Calculated properties

When the etch step (*O)3Si(CH3) + HCl(g) → (*O)2SiCl(CH3) + *OH (HCl breaking the Si-O back bond) on single-silanol-terminated (101) surface of α-cristobalite SiO₂ with a hydroxyl density of 4.9 nm⁻² (1.63 nm² cell) is calculated with HSE06-D3(BJ)//r2SCAN+rVV10 with a CCSD(T) cluster correction (remark: not checked against measurements), the adsorption energy ΔE_ads of the unreacted species (more negative = more strongly bound) is -0.45 eV and the ΔE_rxn from isolated reactants to product is 0.28 eV.
When the reaction P(SiH3)3(g) → P(SiH3)2* + SiH3* (dissociative adsorption) at the two atoms of one dimer (bare Si and bare Si) on otherwise H-covered Si(001) with a (2×1) reconstruction (2.36 nm² cell) is calculated with RPBE//r2SCAN+rVV10 (remark: not checked against measurements), the E_ads of the unreacted molecule (negative = bound) is -0.25 eV and the energy of reaction, from isolated reactants to product is -1.41 eV.